Simulation summary

When the reaction Ru(PhEt)(chd)* → Ru(chd)* + PhEt* on Ru(10-15) precovered with 5.9 CO per nm² (1.69 nm² cell, PhEt: ethylbenzene, chd: 1,3-cyclohexadiene) is calculated with RPBE//rev-vdW-DF2 (remark: the clean surface's value is doubtful), the change in apparent activation energy relative to the clean surface, both measured from the gas phase is 2.91 eV.

We ran r²SCAN on interstitial Br in Ti5Si3 [P63/mcm] (most stable site, Br next to 6 Ti) and found that its QTAIM atomic charge q(Br) is -1.03 e and its V_Bader(Br) is 19.3 Å³.

When an O atom (bonded to 3 In; to 4 In without the defect; 2.16 Å from the defect) at an O vacancy holding one H (charge +1; as H on metal; the missing O was bonded to 3 In; nearest metals In at 1.9 Å, In at 2.3 Å, In at 2.6 Å, Zn at 3.3 Å and Zn at 3.3 Å) in amorphous In-Zn oxide (In:Zn = 1:1) is calculated with HSE06 on r2SCAN geometries (remark: such values missed their lab check; a learned potential made the glass; includes a lasting rearrangement of the glass), the nuclear quadrupole coupling constant C_Q of ¹⁷O is 6.43 MHz.

When substitutional Se on the O site (Se_O) in monoclinic hafnia [P2₁/c] (charge -1, spin 1/2, on the O site with 3 Hf at a mean 2.08 Å, about C1 symmetry, nucleus: Hf with 7 O at 2.05 to 2.24 Å, 3.48 Å from the atom with the most spin) is calculated with PBEsol on HSE06 geometries (remark: hardly checked against measurements for such a metal; the orbital term is left out, and may be large; the isotropic part lacks core polarization), the A_iso(¹⁷⁷Hf) is 6.36 MHz and the dipolar ¹⁷⁷Hf hyperfine coupling constant T (A∥ = a_iso + 2T) is -0.44 MHz.

When an O atom (bonded to 1 In and 2 Ga; 2.76 Å from the defect) at an O vacancy (charge +2; the missing O was bonded to 1 In and 2 Ga; nearest metals Ga at 2.1 Å, Ga at 2.4 Å, In at 2.5 Å, Ga at 3.6 Å and Ga at 3.6 Å) in amorphous In-Ga mixed oxide with a molar In-to-Ga ratio of 1:5 is calculated with r²SCAN (remark: such values missed their lab check; a learned potential made the glass; includes a lasting rearrangement of the glass), the nuclear quadrupole coupling constant C_Q of ¹⁷O is 5.38 MHz and the quadrupolar asymmetry is 0.61.

When an isolated Mn adatom on Rh(100) is calculated with r2SCAN+rVV10, the d_min(adatom–Rh) at the lowest-energy adsorption site is 2.56 angstrom, the Δz from the clean surface's topmost atom, at the most stable binding site is 1.73 angstrom, the Bader charge q in the most favorable site is 0.73 e and the unsigned Hirshfeld spin moment of the adatom in its ground-state adsorption site is 4.48 μB.

When Si-site Au complexed with H in the vicinity of the Si(001)–SiO₂ interface (3.6 Å on the silicon side of interface no. 1) is calculated with HSE (remark: one site in one model; not checked against measurements), the passivation reaction energy referenced to molecular H₂ (E_F at Si mid-gap, negative = exothermic) is -0.13 eV.

We ran r²SCAN on cleavage on the (10-10) plane of Pd2Si [P-62m] (Fe2P-type structure, cut between atomic planes 1.49 Å apart, with Pd and Si outermost on one side and Pd on the other) (remark: not checked against measurements; may depend on the slab's thickness; the slab may have begun to change phase, so it may depend on the thickness) and found that its ideal work of separation to form two surfaces relaxed with (1×1) periodicity is 3.09 J m-2.

We ran r2SCAN ΔSCF on HSE06 geometries on an O atom (bonded to 2 Si at 1.71 to 1.72 Å and 1 Hf at 2.32 Å; 6.2 Å from the defect's centre; 1.4 Å into the amorphous SiO2 from the interface) at interstitial H (charge +1; 1.3 Å into the amorphous HfO2 from the interface) in a stack of amorphous HfO2 on amorphous SiO2 (remark: atoms' shifts narrowly missed their lab check; one small model of the interface; includes a wider rearrangement of the stack; includes this model's interface dipole) and found that its ΔE_B(O 1s) referenced to the average line position inside the a-HfO₂ layer without the defect is 2.48 eV.

When the reaction O-Si(SiCl3)Cl2* + iPrOH → O-Si(SiCl3)Cl(OiPr)* + HCl (co-reactant's ligand exchange; following O-H* + Si2Cl6 → O-Si(SiCl3)Cl2* + HCl; the grafted Si is bonded to one O of the surface; SiCl3 = trichlorosilyl) on α-cristobalite SiO2(101) with 4.9 single silanols per nm² (1.63 nm² cell) is calculated with transition-state theory on HSE06-D3(BJ)//r2SCAN+rVV10 with a CCSD(T) cluster correction (remark: r2SCAN+rVV10 missed its lab check on barriers; a higher saddle may lie on the way), the log_10 k(300 °C) for barrier crossing by the adsorbed reactant (k in s⁻¹) is 5.3 and the log_10 k(400 °C) for barrier crossing by the adsorbed reactant (k in s⁻¹) is 6.2.

We ran ωB97X-D3(BJ) on the gas-phase silylation Pt(MeCp)(CH3)3 + Si2H6 → Pt(MeCp)(SiH3)(CH3)2 + SiH3CH3 and found that its reaction entropy change ΔS at 298 K and a pressure of 1 bar is -6.8 J/(mol K).

We ran r2SCAN-D4//ωB97X-D3(BJ) on the ligand-exchange reaction Ti(CH₃)Cl₃ + Al(N(CH₃)₂)3 → Ti(N(CH₃)₂)(CH₃)Cl₂ + Al(N(CH₃)₂)2Cl in the gas phase (remark: not checked against measurements) and found that its enthalpy change of the reaction at 298 K is -33.0 kJ/mol.

When the tetragonal (P42/nmc) phase of Hf₀.₅Zr₀.₅O₂ doped with Sr on 3.12% of cation sites, with 1.56% of the O sites vacant for charge compensation (lattice-matched to the polar phase's (001) plane under -2% biaxial strain, own minimum-energy orientation, cation disorder from a single Zr₁₆Hf₁₅SrO₆₃ SQS) is calculated with HSE06 on r2SCAN+rVV10 geometries (remark: not checked against measurements), the top of the occupied states relative to that of the polar orthorhombic Pca2_1 film, anion-aligned is 0.00 eV and the ΔE_CBM vs polar Pca21 film (anion alignment) is 0.39 eV.

When Si lattice sites left vacant at random in orthorhombic ScSi (scandium monosilicide) [Cmcm] (defect concentration 12% on the Si sublattice, 6.2 per 100 sites overall, FM starting configuration) is calculated with r2SCAN on PBEsol geometries (remark: from only two cells; this functional tends to overestimate metals' moments; relaxed without spin), the site-averaged absolute magnetic moment is 0.02 μB and the maximum magnitude of the on-site magnetic moment is 0.30 μB.

We ran BEEF-vdW on rev-vdW-DF2 geometries on an ordered monolayer of the thiol C6H6S (R-SH → RS* + ½ H2, R = phenyl) on (111) face of bare palladium (areal density 4.36 nm⁻², 2-molecule supercell) (remark: not checked against measurements; r2SCAN+rVV10's magnetism here may be an artefact) and found that its energy change per molecule on reaction of the gas with the uncoated surface (negative if energy is released) is -1.06 eV and its work function of the bare surface is 5.47 eV.

We ran HSE06 on r2SCAN geometries on iridium on the silicon site at the undissociated screw dislocation in cubic Si (silicon) [Fd3̄m] (Burgers vector 1/2⟨110⟩, line along ⟨110⟩, core structure: glide set, reconstructed with a double period, one defect per 15.4 Å of line) (remark: not checked against measurements) and found that its equilibrium charge state q at the dislocation core for E_F = E_VBM + E_g/2 is -1 e, its thermodynamically stable defect charge state in bulk, midgap Fermi level is 1 e, its ε(0/-1) − E_VBM,bulk at the core is 0.27 eV, its Fermi level above the bulk VBM at which the defect in the bulk changes between charge states +1 and 0 is 0.61 eV and its Fermi level above the bulk VBM at which the defect in the bulk changes between charge states 0 and -1 is 0.93 eV.

When substitutional Sb on the Si site (Sb_Si) in orthorhombic Si₂N₂O (disilicon dinitride oxide) [Cmc2₁] (net magnetization 1 μB (q = 0), 0 μB (q = -1)) is calculated with HISS (remark: such values missed their lab check), the PL band width W(0 K) for electron capture by the 0 state is 0.62 eV and the FWHM at 0 K of the luminescence from hole capture by a centre of charge -1 is 0.59 eV.

When the etch reaction PdCl2(s) + CF3COOH(g) → PdCl(CF3COO)(g) + HCl(g) of PdCl₂ (bulk) [Pnnm] is calculated with r2SCAN+rVV10, the overall ΔE per removed atom is 3.12 eV.

We ran optB86b-vdW on a HfS₂ monolayer on a polar CuGaP₂Se₆ monolayer (√3×√3/1×1 supercell, twist angle 30°, polar layer strained to match, its polarization pointing toward HfS₂, which is on its Cu side) (remark: not checked against measurements; the polarity is only the starting one, as the polar layer doesn't keep both) and found that its valence band maximum of HfS₂ relative to that of the polar layer is -0.983 eV, its E_V − E_vac for HfS₂ (E_vac taken beneath the polar layer) is -6.639 eV, its conduction-band offset (CBO) of HfS₂ with respect to the polar layer is -0.726 eV and its E_C of HfS₂ relative to E_vac on the polar-layer side of the stack is -5.450 eV.

We ran r2SCAN-D4/SMD//B3LYP-D4 on the Si–O bond-breaking reaction of the HF₂⁻ anion with the silylated oxide or low-κ film model cluster Si(CH₂CH₂CF₃)(CH₃)₂-OSiH₃ in water (with 3 extra explicit water molecules and 1 M etchant, via an associative route) (remark: this method missed its lab check) and found that its ΔG_RC relative to isolated reactants (T = 25 °C) is 33.0 kJ/mol, its ΔG(separated reactants → TS1) for Si-F formation with 2 H transfers at 25 °C is 84.2 kJ/mol, its ΔG(separated reactants → intermediate adduct) at 25 °C is 77.9 kJ/mol, its free energy of the second transition state (Si–O bond breaking and hydrogen transfer) with respect to the isolated reactants at 25 °C is 82.2 kJ/mol and its ΔG_PC relative to isolated reactants (T = 25 °C) is 25.5 kJ/mol.

We ran rev-vdW-DF2 on SiH₃CH₃ adsorbed on Si-terminated MnP-structured RhSi(011) (b < a < c) precovered with 10.1 F nm⁻² (supercell area of 1.58 nm²) (remark: the surface itself rearranges; the layer rearranges into a lower form than its reference; the layer has a lower arrangement that the search missed; may include a further rebuilding of the surface) and found that its adsorbate net charge from Bader charge analysis is 0.21 e, its change in work function due to adsorption is -0.50 eV and its maximum harmonic vibrational wavenumber of the adsorbate is 3069 cm-1.

When antipolar orthorhombic (Pbca) ZrO2 with Al on 12.5% of the cation sites and Mo on 6.25% of the cation sites (stress-free, one quasi-random Zr26Al4Mo2O64 cell) is calculated with DFT-LDA (remark: not checked against measurements), the theoretical electronic band gap (counting any defect levels) is 1.9 eV.

When a defect pair of substitutional Be on the Si site and substitutional vanadium on the Si site in 4H-silicon carbide (4H polytype, charge 0, spin 1/2, on the hexagonal site of Si and the quasi-cubic site of Si, about C1 symmetry, nucleus: Si with 4 C at 1.86 to 1.90 Å, 1.86 Å from the atom with the most spin, the 2nd highest in isotropic coupling's size of 3 such) is calculated with DD-PBE0 on HSE06 geometries, the Voronoi atomic spin population ρ is 0.006 electrons.

We ran transition-state theory with Eckart tunneling on r2SCAN-D4//ωB97X-D3(BJ) on the Ti(CH₃)Cl₂ + SiH₃Cl abstraction channel of the gas-phase Ti(CH₃)Cl₃ + SiH₃ reaction (remark: not checked against measurements; overstated, as the saddle lies below the reactants) and found that its log10 of the high-pressure-limit rate constant (cm³ molecule⁻¹ s⁻¹) at 100 °C is -13.2, its log10 of the high-pressure-limit rate constant (cm³ molecule⁻¹ s⁻¹) at 200 °C is -13.3, its log10 of the high-pressure-limit rate constant (cm³ molecule⁻¹ s⁻¹) at 300 °C is -13.3 and its log10 of the high-pressure-limit rate constant (cm³ molecule⁻¹ s⁻¹) at 400 °C is -13.3.